Relaxed structures from a DFT study of In on Si's site at the Si core of the basal 90° Shockley partial in SiC (P63mc)

They can include metastable forms and reference structures, such as a clean host or a free molecule. Learned potentials proposed many of the starting structures, and made any amorphous part.

The defect in the dipole's cell (C448InSi447, charge +2, net moment 1 μB), relaxed in r2SCAN:
896
Lattice="19.5527 -20.1928 -1.5565 17.7566 20.1928 1.5522 0 0 12.3107" pbc="T T T"
Si 8.974 -2.384 -0.185
C 8.889 -5.5 -0.063
C 17.573 -17.964 -0.014
Si 19.37 -17.341 -0.009
C 19.453 -15.449 -0.011
Si 15.944 -14.788 -0.01
Si 21.244 -14.826 -0.011
C 15.972 -12.9 -0.011
C 21.283 -12.924 -0.013
Si 14.213 -12.26 -0.011
Si 19.514 -12.288 -0.012
Si 24.853 -12.318 -0.02
C 14.207 -10.391 -0.012
C 19.521 -10.396 -0.011
C 24.865 -10.406 -0.014
Si 12.432 -9.78 -0.014
Si 17.744 -9.763 -0.011
Si 23.084 -9.764 -0.012
Si 28.433 -9.773 -0.017
C 12.413 -7.909 -0.019
C 17.722 -7.871 -0.01
C 23.076 -7.851 -0.009
C 28.441 -7.842 -0.011
Si 8.883 -7.346 -0.036
Si 14.172 -7.277 -0.012
Si 19.49 -7.244 -0.008
Si 24.858 -7.215 -0.009
Si 30.234 -7.219 -0.019
C 14.131 -5.401 -0.008
C 19.439 -5.351 -0.005
C 24.833 -5.296 -0.003
C 30.256 -5.298 -0.025
Si 10.644 -4.883 -0.019
Si 5.407 -4.809 -0.022
Si 15.875 -4.747 -0.005
Si 21.202 -4.715 -0.006
Si 32.076 -4.696 -0.014
Si 26.624 -4.644 0.021
C 10.653 -3.053 -0.008
C 5.488 -2.924 -0.019
C 15.777 -2.855 0.004
C 21.094 -2.814 -0.006
C 32.145 -2.781 -0.018
Si 13.989 -2.252 0.005
Si 3.787 -2.238 0.01
Si 19.268 -2.203 -0.001
Si 24.691 -2.16 0.02
Si 30.354 -2.128 -0.029
C 13.789 -0.365 0.03
C 19.067 -0.315 0.004
C 24.397 -0.256 -0.007
C 35.996 -0.303 -0.005
C 26.585 -2.697 0.072
C 4.051 -0.346 0.071
Si 5.931 0.243 0.123
Si 11.992 0.23 0.073
In 27.452 0.479 0.119
Si 9.406 0.205 1.202
C 8.071 -3.025 1.362
C 8.97 2.094 1.413
C 20.228 -17.981 1.532
C 22.119 -15.468 1.529
C 16.806 -15.43 1.527
Si 23.921 -14.856 1.522
Si 18.587 -14.806 1.527
C 13.328 -12.873 1.526
C 18.624 -12.912 1.527
C 23.953 -12.944 1.521
Si 16.86 -12.276 1.527
Si 22.179 -12.3 1.525
C 11.551 -10.401 1.525
C 16.861 -10.394 1.527
C 22.19 -10.399 1.527
C 27.54 -10.416 1.521
Si 9.774 -9.797 1.522
Si 15.087 -9.768 1.527
Si 20.409 -9.765 1.528
Si 25.76 -9.767 1.525
C 9.765 -7.936 1.51
C 15.065 -7.888 1.526
C 20.391 -7.864 1.53
C 25.761 -7.842 1.53
Si 11.53 -7.317 1.526
Si 16.825 -7.254 1.53
Si 22.167 -7.236 1.531
Si 27.548 -7.206 1.532
C 6.255 -5.453 1.515
C 11.509 -5.459 1.53
C 16.775 -5.369 1.533
C 22.12 -5.336 1.533
C 27.553 -5.28 1.544
Si 8.028 -4.873 1.457
Si 13.242 -4.783 1.53
Si 18.527 -4.728 1.534
Si 23.893 -4.696 1.534
Si 29.382 -4.675 1.53
C 2.884 -2.87 1.541
C 13.169 -2.893 1.543
C 18.418 -2.833 1.538
C 23.788 -2.789 1.536
C 29.444 -2.774 1.533
Si 6.371 -2.357 1.526
Si 11.396 -2.308 1.527
Si 16.611 -2.217 1.544
Si 21.945 -2.19 1.536
Si 33.106 -2.177 1.527
C 21.72 -0.296 1.534
C 33.338 -0.28 1.506
Si 19.897 0.33 1.541
Si 35.155 0.339 1.526
Si 24.899 0.537 1.549
C 19.739 2.22 1.544
Si 5.182 2.794 1.544
Si 10.755 2.756 1.516
Si 16.156 2.823 1.548
Si 21.474 2.875 1.544
Si 31.86 2.907 1.545
C 5.248 4.694 1.535
C 10.69 4.658 1.531
C 16.072 4.712 1.543
C 21.405 4.751 1.545
C 31.922 4.789 1.542
Si 7.057 5.302 1.508
Si 12.471 5.313 1.54
Si 17.839 5.357 1.544
Si 23.152 5.408 1.548
Si 28.434 5.481 1.546
C 7.078 7.224 1.526
C 12.446 7.224 1.54
C 17.801 7.251 1.543
C 23.124 7.282 1.544
C 28.428 7.337 1.542
Si 10.656 7.847 1.537
Si 16.013 7.87 1.543
Si 21.343 7.891 1.543
Si 26.653 7.931 1.546
C 10.659 9.767 1.54
C 16.008 9.764 1.543
C 21.33 9.766 1.542
C 26.645 9.786 1.536
Si 14.23 10.399 1.543
Si 19.558 10.398 1.543
Si 24.867 10.392 1.539
C 14.25 12.308 1.545
C 19.571 12.288 1.544
C 24.865 12.256 1.534
Si 16.039 12.929 1.545
Si 21.346 12.902 1.541
C 16.091 14.825 1.548
C 21.387 14.782 1.542
Si 17.889 15.45 1.549
Si 27.644 -2.148 1.639
C 11.157 -0.42 1.594
C 1.338 -0.317 1.55
C 16.4 -0.331 1.562
Si 3.15 0.302 1.567
Si 14.572 0.286 1.585
Si 29.912 0.417 1.568
C 3.351 2.193 1.551
C 14.388 2.178 1.552
C 24.961 2.341 1.558
C 30.071 2.304 1.555
Si 26.708 3.017 1.595
C 26.664 4.863 1.578
C 17.996 17.347 1.555
Si 16.249 17.993 1.552
C 6.744 -0.522 1.758
C 28.088 -0.334 1.93
C 8.276 -0.526 2.471
Si 8.807 -2.355 2.906
Si 8.882 -7.333 3.044
C 8.878 -5.475 3.019
Si 10.617 -4.826 3.05
C 30.79 -0.246 3.036
Si 7.943 2.716 2.972
C 7.955 4.638 3.026
C 17.572 -17.963 3.064
Si 19.369 -17.34 3.069
C 19.452 -15.448 3.067
Si 15.955 -14.774 3.067
Si 21.243 -14.824 3.066
C 15.978 -12.893 3.067
C 21.282 -12.923 3.064
Si 14.212 -12.267 3.067
Si 19.513 -12.288 3.066
Si 24.855 -12.32 3.058
C 14.208 -10.398 3.066
C 19.52 -10.397 3.067
C 24.866 -10.407 3.063
Si 12.434 -9.785 3.063
Si 17.743 -9.765 3.067
Si 23.084 -9.766 3.066
Si 28.434 -9.773 3.063
C 12.419 -7.92 3.059
C 17.721 -7.872 3.068
C 23.074 -7.854 3.069
C 28.442 -7.841 3.071
Si 14.174 -7.278 3.063
Si 19.489 -7.245 3.07
Si 24.855 -7.219 3.069
Si 30.234 -7.218 3.074
C 14.134 -5.402 3.065
C 19.437 -5.353 3.073
C 24.825 -5.306 3.072
C 30.259 -5.296 3.082
Si 5.408 -4.815 3.064
Si 15.874 -4.744 3.072
Si 21.199 -4.717 3.073
Si 26.613 -4.656 3.079
Si 32.084 -4.702 3.073
C 5.493 -2.938 3.073
C 10.575 -2.933 3.057
C 15.773 -2.851 3.08
C 21.088 -2.817 3.075
C 32.17 -2.8 3.079
C 26.55 -2.726 3.09
Si 3.782 -2.247 3.08
Si 13.98 -2.246 3.087
Si 19.265 -2.203 3.078
Si 24.675 -2.169 3.063
Si 30.398 -2.124 3.072
C 13.704 -0.364 3.142
C 3.969 -0.35 3.11
C 19.062 -0.316 3.077
C 24.376 -0.273 3.065
C 35.993 -0.302 3.073
Si 5.764 0.24 3.147
Si 0.502 0.322 3.092
Si 17.25 0.313 3.089
Si 22.506 0.364 3.081
Si 32.556 0.371 3.059
C 6.068 2.129 3.067
C 11.666 2.12 3.087
C 17.078 2.204 3.084
C 22.367 2.248 3.086
C 32.705 2.26 3.076
Si 2.488 2.829 3.092
Si 13.455 2.782 3.091
Si 18.828 2.846 3.081
Si 24.083 2.936 3.12
Si 34.488 2.876 3.076
Si 29.287 3.018 3.098
C 13.38 4.68 3.081
C 18.747 4.73 3.081
C 24.041 4.795 3.094
C 29.303 4.863 3.082
Si 9.76 5.275 3.065
Si 15.158 5.335 3.083
Si 20.501 5.379 3.083
Si 25.786 5.465 3.105
Si 31.076 5.45 3.081
C 9.759 7.204 3.075
C 15.124 7.238 3.082
C 20.466 7.263 3.081
C 25.77 7.323 3.089
Si 7.979 7.854 3.069
Si 13.334 7.857 3.081
Si 18.683 7.881 3.081
Si 23.995 7.914 3.083
Si 29.314 7.933 3.081
C 13.333 9.765 3.082
C 18.673 9.766 3.081
C 23.983 9.775 3.078
Si 11.554 10.411 3.08
Si 16.898 10.399 3.082
Si 22.21 10.396 3.08
C 11.568 12.338 3.083
C 16.918 12.298 3.083
C 22.216 12.273 3.079
Si 13.365 12.947 3.082
Si 18.699 12.919 3.083
Si 23.989 12.874 3.073
C 18.751 14.809 3.086
C 13.406 14.852 3.083
Si 20.537 15.429 3.084
Si 15.219 15.465 3.086
C 15.316 17.367 3.088
Si 18.907 17.979 3.094
Si 11.821 0.221 3.188
C 27.54 2.383 3.152
Si 27.856 0.58 3.518
Si 8.339 0.213 4.294
C 8.056 -3.004 4.496
Si 29.981 0.552 4.512
C 8.797 2.08 4.503
C 20.227 -17.979 4.607
Si 22.038 -17.36 4.611
C 22.118 -15.466 4.603
C 16.805 -15.432 4.605
Si 23.92 -14.854 4.597
Si 18.587 -14.807 4.606
C 13.324 -12.882 4.605
C 18.623 -12.912 4.606
C 23.953 -12.943 4.597
Si 16.86 -12.276 4.606
Si 22.179 -12.301 4.602
C 11.551 -10.402 4.602
C 16.861 -10.395 4.606
C 22.19 -10.399 4.605
C 27.539 -10.419 4.598
Si 9.775 -9.796 4.596
Si 15.086 -9.768 4.604
Si 20.409 -9.765 4.606
Si 25.761 -9.767 4.603
C 9.767 -7.937 4.582
C 15.063 -7.886 4.604
C 20.392 -7.863 4.608
C 25.76 -7.842 4.608
Si 11.529 -7.315 4.589
Si 16.824 -7.254 4.607
Si 22.167 -7.234 4.609
Si 27.545 -7.2 4.611
C 6.256 -5.459 4.597
C 11.508 -5.453 4.582
C 16.773 -5.369 4.611
C 22.123 -5.332 4.612
C 27.534 -5.263 4.622
Si 8.02 -4.864 4.556
Si 13.248 -4.794 4.604
Si 18.526 -4.728 4.612
Si 23.899 -4.692 4.614
Si 29.336 -4.623 4.607
C 2.886 -2.864 4.621
C 13.184 -2.914 4.615
C 18.415 -2.833 4.616
C 23.805 -2.781 4.614
C 29.327 -2.635 4.605
Si 11.415 -2.362 4.627
Si 6.375 -2.297 4.609
Si 16.612 -2.217 4.619
Si 21.946 -2.189 4.615
Si 33.125 -2.179 4.607
C 1.352 -0.317 4.641
C 16.412 -0.33 4.626
C 21.695 -0.301 4.607
C 33.356 -0.283 4.604
Si 14.597 0.288 4.642
Si 19.883 0.33 4.616
Si 35.16 0.34 4.615
Si 25.104 0.393 4.632
C 3.365 2.187 4.635
C 14.403 2.18 4.624
C 19.727 2.22 4.621
C 24.964 2.284 4.639
C 30.148 2.399 4.624
Si 10.685 2.683 4.599
Si 5.202 2.779 4.628
Si 16.163 2.826 4.623
Si 21.462 2.873 4.624
Si 31.901 2.949 4.618
C 10.657 4.617 4.611
C 5.256 4.684 4.615
C 16.076 4.714 4.62
C 21.398 4.752 4.621
C 26.664 4.846 4.644
C 31.943 4.816 4.618
Si 7.064 5.289 4.588
Si 12.454 5.293 4.617
Si 17.841 5.359 4.621
Si 23.141 5.421 4.625
Si 28.429 5.465 4.628
C 7.08 7.216 4.604
C 12.438 7.213 4.618
C 17.802 7.252 4.62
C 23.118 7.29 4.62
C 28.427 7.326 4.621
Si 10.654 7.848 4.614
Si 16.015 7.87 4.62
Si 21.34 7.895 4.621
Si 26.653 7.929 4.624
C 10.659 9.767 4.617
C 16.008 9.765 4.62
C 21.328 9.768 4.619
C 26.645 9.784 4.614
Si 14.23 10.401 4.62
Si 19.556 10.399 4.621
Si 24.868 10.393 4.616
C 14.25 12.31 4.621
C 19.57 12.287 4.621
C 24.867 12.26 4.611
Si 16.04 12.929 4.622
Si 21.345 12.901 4.619
C 16.092 14.825 4.623
C 21.386 14.781 4.621
Si 17.89 15.451 4.625
C 17.997 17.35 4.631
Si 16.249 17.993 4.628
Si 27.377 -2.089 4.666
C 6.592 -0.402 4.688
Si 3.177 0.297 4.667
Si 26.671 2.996 4.666
C 11.027 -0.532 4.837
C 26.856 -0.247 4.808
C 9.484 -0.553 5.513
Si 8.974 -2.384 5.971
C 17.575 -17.964 6.142
Si 19.372 -17.341 6.147
C 19.454 -15.449 6.145
Si 15.944 -14.788 6.143
Si 21.245 -14.826 6.144
C 15.971 -12.901 6.143
C 21.283 -12.924 6.142
Si 14.21 -12.265 6.142
Si 19.514 -12.289 6.143
Si 24.853 -12.319 6.135
C 14.206 -10.395 6.142
C 19.521 -10.397 6.144
C 24.865 -10.406 6.141
Si 12.432 -9.78 6.14
Si 17.744 -9.764 6.144
Si 23.083 -9.765 6.144
Si 28.435 -9.776 6.137
C 12.413 -7.909 6.136
C 17.721 -7.872 6.146
C 23.074 -7.852 6.147
C 28.444 -7.847 6.142
Si 8.883 -7.346 6.119
Si 14.172 -7.276 6.143
Si 19.488 -7.245 6.147
Si 24.857 -7.217 6.148
Si 30.235 -7.22 6.135
C 8.889 -5.499 6.092
C 14.132 -5.401 6.147
C 30.26 -5.297 6.13
Si 10.644 -4.882 6.136
Si 5.407 -4.809 6.134
Si 32.081 -4.698 6.141
C 10.653 -3.053 6.147
C 5.488 -2.924 6.137
C 32.16 -2.789 6.136
Si 30.379 -2.121 6.123
C 24.252 -0.268 6.131
C 30.666 -0.224 6.081
Si 32.515 0.375 6.124
C 11.693 2.121 6.143
Si 7.954 2.72 6.091
C 7.959 4.641 6.125
Si 9.761 5.278 6.145
Si 7.978 7.853 6.146
C 19.436 -5.353 6.15
C 24.828 -5.301 6.154
Si 15.875 -4.746 6.151
Si 21.198 -4.716 6.151
Si 26.617 -4.648 6.179
C 15.778 -2.854 6.16
C 21.084 -2.817 6.152
C 26.561 -2.706 6.232
Si 13.99 -2.252 6.161
Si 3.787 -2.238 6.166
Si 19.262 -2.201 6.156
Si 24.648 -2.143 6.176
C 13.79 -0.365 6.186
C 4.05 -0.346 6.227
C 19.055 -0.314 6.161
C 35.999 -0.304 6.152
Si 11.993 0.23 6.228
Si 0.496 0.323 6.169
Si 17.238 0.312 6.171
Si 22.486 0.358 6.153
C 6.098 2.139 6.184
C 17.073 2.204 6.165
C 22.352 2.248 6.158
C 32.702 2.259 6.154
C 27.515 2.362 6.212
Si 13.468 2.794 6.155
Si 18.824 2.845 6.163
Si 24.065 2.944 6.155
Si 34.488 2.874 6.157
Si 29.277 2.967 6.17
C 13.386 4.687 6.156
C 18.745 4.729 6.161
C 24.032 4.805 6.158
C 29.294 4.83 6.165
Si 15.162 5.338 6.158
Si 20.5 5.378 6.162
Si 31.069 5.437 6.157
Si 25.783 5.46 6.173
C 9.76 7.205 6.152
C 15.127 7.239 6.158
C 20.465 7.263 6.16
C 25.771 7.319 6.163
Si 13.336 7.856 6.156
Si 18.683 7.881 6.16
Si 23.994 7.912 6.16
Si 29.314 7.933 6.157
C 13.335 9.762 6.157
C 18.673 9.766 6.16
C 23.983 9.775 6.155
Si 11.557 10.406 6.157
Si 16.898 10.399 6.16
Si 22.21 10.395 6.158
C 11.575 12.326 6.16
C 16.917 12.298 6.161
C 22.216 12.273 6.157
Si 13.369 12.943 6.162
Si 18.699 12.92 6.161
Si 23.99 12.871 6.152
C 13.415 14.846 6.164
C 18.75 14.81 6.163
Si 20.537 15.431 6.163
Si 15.224 15.463 6.164
C 15.329 17.364 6.168
Si 18.909 17.98 6.174
Si 5.931 0.243 6.279
Si 27.195 0.553 6.48
Si 9.406 0.205 7.357
C 8.071 -3.025 7.518
Si 8.028 -4.873 7.612
Si 29.947 0.408 7.648
Si 25.045 0.54 7.599
C 8.97 2.094 7.568
C 20.227 -17.981 7.689
C 22.118 -15.468 7.685
C 16.806 -15.43 7.681
Si 23.92 -14.856 7.677
Si 18.587 -14.806 7.682
C 13.328 -12.874 7.682
C 18.624 -12.912 7.682
C 23.953 -12.944 7.676
Si 16.86 -12.277 7.681
Si 22.179 -12.301 7.681
C 11.551 -10.4 7.679
C 16.861 -10.395 7.682
C 22.19 -10.4 7.682
C 27.54 -10.418 7.676
Si 9.774 -9.796 7.677
Si 15.087 -9.768 7.681
Si 20.408 -9.766 7.684
Si 25.76 -9.769 7.68
C 9.765 -7.935 7.665
C 15.064 -7.888 7.681
C 20.39 -7.865 7.686
C 25.761 -7.845 7.684
Si 11.53 -7.317 7.68
Si 16.825 -7.254 7.685
Si 22.165 -7.236 7.686
Si 27.551 -7.213 7.683
C 6.255 -5.453 7.67
C 11.51 -5.459 7.685
C 16.774 -5.369 7.689
C 22.117 -5.337 7.689
C 27.559 -5.295 7.689
Si 13.242 -4.783 7.686
Si 18.527 -4.728 7.691
Si 23.888 -4.695 7.69
Si 29.383 -4.677 7.682
C 2.884 -2.87 7.697
C 13.17 -2.893 7.699
C 18.418 -2.832 7.697
C 23.772 -2.795 7.693
C 29.451 -2.771 7.68
Si 6.371 -2.357 7.681
Si 11.396 -2.308 7.683
Si 16.611 -2.216 7.702
Si 21.935 -2.185 7.693
Si 33.112 -2.179 7.682
Si 27.656 -2.132 7.728
C 11.157 -0.42 7.749
C 1.337 -0.317 7.708
C 16.401 -0.33 7.721
C 21.686 -0.297 7.693
C 33.344 -0.282 7.666
Si 3.15 0.302 7.724
Si 14.573 0.286 7.743
Si 19.887 0.33 7.7
Si 35.159 0.34 7.686
C 3.35 2.193 7.707
C 14.388 2.178 7.708
C 19.73 2.221 7.701
C 30.088 2.293 7.703
C 24.921 2.384 7.705
Si 5.182 2.794 7.7
Si 10.755 2.756 7.671
Si 16.156 2.822 7.704
Si 21.466 2.873 7.699
Si 31.867 2.906 7.693
Si 26.667 3.014 7.739
C 5.248 4.694 7.691
C 10.69 4.657 7.686
C 16.072 4.712 7.7
C 21.399 4.752 7.701
C 31.923 4.786 7.696
C 26.666 4.858 7.717
Si 7.057 5.302 7.664
Si 12.471 5.313 7.695
Si 17.839 5.357 7.7
Si 23.144 5.414 7.704
Si 28.429 5.475 7.698
C 7.078 7.224 7.681
C 12.446 7.223 7.696
C 17.801 7.251 7.699
C 23.12 7.287 7.7
C 28.427 7.333 7.695
Si 10.656 7.846 7.692
Si 16.014 7.87 7.698
Si 21.341 7.893 7.699
Si 26.653 7.933 7.697
C 10.66 9.765 7.695
C 16.008 9.764 7.699
C 21.329 9.768 7.697
C 26.645 9.788 7.69
Si 14.23 10.399 7.698
Si 19.557 10.399 7.698
Si 24.867 10.392 7.693
C 14.251 12.307 7.7
C 19.571 12.288 7.699
C 24.865 12.256 7.689
Si 16.04 12.928 7.701
Si 21.346 12.902 7.697
C 16.093 14.824 7.703
C 21.387 14.783 7.698
Si 17.89 15.449 7.704
C 17.999 17.347 7.71
Si 16.252 17.993 7.707
C 28.171 -0.257 7.793
C 6.744 -0.522 7.914
C 8.276 -0.526 8.627
Si 8.807 -2.355 9.061
Si 7.943 2.716 9.127
C 17.567 -17.963 9.222
Si 19.366 -17.34 9.225
C 19.45 -15.449 9.222
Si 15.955 -14.775 9.22
Si 21.242 -14.825 9.221
C 15.979 -12.893 9.221
C 21.281 -12.923 9.22
Si 14.215 -12.262 9.22
Si 19.512 -12.288 9.222
Si 24.855 -12.32 9.213
C 14.209 -10.394 9.22
C 19.52 -10.397 9.223
C 24.866 -10.407 9.219
Si 12.434 -9.784 9.218
Si 17.743 -9.765 9.222
Si 23.083 -9.767 9.221
Si 28.434 -9.774 9.218
C 12.419 -7.919 9.214
C 17.721 -7.872 9.224
C 23.074 -7.855 9.224
C 28.442 -7.844 9.226
Si 8.882 -7.333 9.2
Si 14.174 -7.278 9.218
Si 19.489 -7.244 9.225
Si 24.855 -7.22 9.223
Si 30.235 -7.221 9.227
C 8.878 -5.475 9.175
C 14.134 -5.402 9.221
C 19.437 -5.352 9.229
C 24.826 -5.309 9.223
C 30.261 -5.3 9.234
Si 5.408 -4.815 9.22
Si 10.617 -4.827 9.205
Si 15.874 -4.744 9.228
Si 21.2 -4.715 9.23
Si 26.616 -4.668 9.208
Si 32.085 -4.705 9.227
C 5.493 -2.938 9.228
C 10.575 -2.933 9.212
C 15.773 -2.851 9.237
C 21.09 -2.816 9.236
C 26.563 -2.753 9.184
C 32.17 -2.801 9.231
Si 3.782 -2.247 9.236
Si 13.98 -2.246 9.243
Si 19.267 -2.202 9.238
Si 24.682 -2.144 9.194
Si 30.399 -2.134 9.221
C 19.066 -0.315 9.243
C 30.771 -0.251 9.175
C 35.989 -0.302 9.235
C 24.363 -0.25 9.151
Si 17.253 0.313 9.25
Si 22.535 0.364 9.204
Si 32.552 0.374 9.212
C 6.068 2.129 9.223
C 11.666 2.12 9.243
C 17.079 2.204 9.242
C 22.361 2.249 9.238
C 32.704 2.26 9.231
Si 2.487 2.829 9.249
Si 13.456 2.782 9.247
Si 18.829 2.846 9.239
Si 34.488 2.877 9.231
Si 29.285 3.013 9.234
C 7.955 4.638 9.181
C 13.381 4.68 9.237
C 18.747 4.73 9.239
C 24.035 4.807 9.25
C 29.302 4.859 9.231
Si 9.76 5.274 9.22
Si 15.159 5.335 9.239
Si 20.502 5.379 9.239
Si 31.076 5.449 9.234
Si 25.781 5.476 9.245
C 9.759 7.203 9.23
C 15.125 7.238 9.238
C 20.467 7.263 9.238
C 25.769 7.331 9.236
Si 7.979 7.853 9.224
Si 13.334 7.857 9.237
Si 18.684 7.881 9.237
Si 23.993 7.916 9.237
Si 29.315 7.935 9.233
C 13.334 9.764 9.237
C 18.673 9.766 9.237
C 23.982 9.777 9.234
Si 11.554 10.41 9.235
Si 16.898 10.399 9.237
Si 22.21 10.397 9.235
C 11.569 12.336 9.237
C 16.918 12.298 9.239
C 22.215 12.274 9.235
Si 13.366 12.945 9.238
Si 18.699 12.919 9.239
Si 23.989 12.874 9.228
C 13.408 14.849 9.239
C 18.75 14.809 9.242
Si 20.537 15.429 9.24
Si 15.22 15.464 9.241
C 15.32 17.366 9.244
C 13.704 -0.365 9.298
C 3.969 -0.35 9.266
Si 5.765 0.24 9.302
Si 11.822 0.22 9.344
Si 0.501 0.322 9.251
C 27.531 2.381 9.274
Si 24.072 2.944 9.252
Si 18.907 17.979 9.25
Si 27.839 0.562 9.458
Si 8.339 0.213 10.449
C 26.812 -0.358 10.615
Si 29.972 0.558 10.644
C 9.766 -7.938 10.738
Si 11.529 -7.315 10.744
C 11.508 -5.453 10.738
Si 8.02 -4.864 10.711
C 8.056 -3.004 10.651
C 29.326 -2.649 10.747
Si 25.126 0.398 10.697
C 8.797 2.08 10.658
Si 7.064 5.289 10.743
C 20.225 -17.979 10.762
Si 22.037 -17.361 10.766
C 22.117 -15.466 10.759
C 16.803 -15.432 10.761
Si 23.92 -14.854 10.752
Si 18.586 -14.808 10.762
C 13.333 -12.867 10.761
C 18.623 -12.913 10.761
C 23.953 -12.943 10.752
Si 16.86 -12.276 10.762
Si 22.179 -12.3 10.758
C 11.552 -10.4 10.758
C 16.861 -10.394 10.762
C 22.19 -10.399 10.76
C 27.539 -10.418 10.754
Si 9.774 -9.798 10.752
Si 15.087 -9.767 10.76
Si 20.41 -9.764 10.761
Si 25.76 -9.767 10.758
C 15.063 -7.885 10.76
C 20.394 -7.861 10.764
C 25.76 -7.842 10.762
Si 16.825 -7.254 10.763
Si 22.17 -7.232 10.763
Si 27.544 -7.2 10.764
C 6.256 -5.459 10.752
C 16.774 -5.369 10.766
C 22.129 -5.328 10.767
C 27.532 -5.262 10.769
Si 13.248 -4.794 10.76
Si 18.526 -4.728 10.768
Si 23.907 -4.685 10.764
Si 29.337 -4.631 10.757
C 2.886 -2.864 10.777
C 13.183 -2.915 10.77
C 18.416 -2.834 10.774
C 23.828 -2.768 10.766
Si 11.415 -2.362 10.783
Si 6.375 -2.297 10.764
Si 16.612 -2.217 10.776
Si 21.964 -2.187 10.768
Si 33.116 -2.178 10.764
Si 27.377 -2.139 10.756
C 6.593 -0.403 10.844
C 1.353 -0.318 10.797
C 16.413 -0.331 10.784
C 21.743 -0.297 10.763
C 33.331 -0.281 10.766
Si 3.177 0.297 10.823
Si 14.598 0.288 10.799
Si 19.904 0.331 10.776
Si 35.15 0.341 10.774
C 3.365 2.187 10.79
C 14.404 2.18 10.781
C 19.735 2.22 10.78
C 24.98 2.287 10.77
C 30.135 2.399 10.771
Si 10.685 2.683 10.755
Si 5.202 2.779 10.783
Si 16.164 2.826 10.779
Si 21.469 2.872 10.774
Si 31.896 2.949 10.77
Si 26.679 3.033 10.795
C 10.657 4.617 10.766
C 5.255 4.684 10.771
C 16.077 4.714 10.777
C 21.403 4.751 10.779
C 31.942 4.816 10.772
C 26.662 4.876 10.774
Si 12.454 5.293 10.772
Si 17.842 5.359 10.777
Si 23.146 5.42 10.782
Si 28.434 5.476 10.777
C 7.08 7.216 10.759
C 12.438 7.213 10.773
C 17.803 7.252 10.776
C 23.121 7.29 10.779
C 28.43 7.335 10.773
Si 10.654 7.847 10.769
Si 16.015 7.87 10.776
Si 21.341 7.894 10.777
Si 26.653 7.93 10.776
C 10.659 9.766 10.773
C 16.008 9.765 10.776
C 21.329 9.768 10.775
C 26.644 9.784 10.769
Si 14.23 10.401 10.775
Si 19.557 10.398 10.776
Si 24.868 10.393 10.771
C 14.25 12.31 10.777
C 19.57 12.287 10.777
C 24.867 12.26 10.766
Si 16.04 12.929 10.778
Si 21.345 12.901 10.775
C 16.091 14.826 10.78
C 21.386 14.781 10.776
Si 17.889 15.451 10.781
C 17.996 17.35 10.788
Si 16.247 17.994 10.786
C 11.027 -0.533 10.993
C 9.484 -0.553 11.669
Si 7.954 2.72 12.246
C 30.588 -0.218 12.259
Si 0.494 0.323 12.323
Si 17.244 0.312 12.325
Si 22.52 0.372 12.307
Si 32.487 0.382 12.29
C 6.099 2.139 12.339
C 11.693 2.121 12.298
C 17.077 2.204 12.321
C 22.374 2.25 12.316
C 32.689 2.262 12.311
C 27.535 2.561 12.34
Si 13.468 2.794 12.31
Si 18.829 2.844 12.318
Si 24.093 2.932 12.292
Si 34.482 2.874 12.314
Si 29.292 3.024 12.322
C 7.959 4.642 12.281
C 13.385 4.687 12.312
C 18.747 4.729 12.317
C 24.047 4.793 12.317
C 29.318 4.873 12.318
Si 9.76 5.278 12.3
Si 15.161 5.338 12.313
Si 20.502 5.377 12.317
Si 25.793 5.46 12.328
Si 31.082 5.458 12.313
C 9.76 7.206 12.307
C 15.126 7.239 12.314
C 20.467 7.262 12.316
C 25.774 7.319 12.319
Si 7.978 7.854 12.301
Si 13.335 7.856 12.311
Si 18.684 7.88 12.315
Si 23.997 7.912 12.316
Si 29.317 7.936 12.313
C 13.335 9.762 12.313
C 18.673 9.766 12.315
C 23.984 9.774 12.311
Si 11.556 10.406 12.313
Si 16.898 10.399 12.315
Si 22.211 10.395 12.313
C 11.574 12.326 12.316
C 16.917 12.298 12.317
C 22.216 12.272 12.312
Si 13.368 12.943 12.318
Si 18.699 12.919 12.316
Si 23.99 12.871 12.307
C 13.412 14.848 12.321
C 18.75 14.81 12.319
Si 20.537 15.431 12.318
Si 15.221 15.464 12.32
C 15.322 17.366 12.324
Si 18.909 17.98 12.33
